Computed values

crystal, space group, theory, result
Ga5B2N7, R3m, r²SCAN, atomic volume 9.9 Å3/atom
tetragonal Ni3Pd3FeTi, #115, SevenNet-l3i5 (machine-learned potential), bulk modulus K 180 GPa